Calculated properties

At the HSE06 level, YPdGe in Imm2, #44 (r²SCAN geometry, a < c < b setting) shows a vF (Fermi-surface average) of 5.67 ×10⁵ m/s.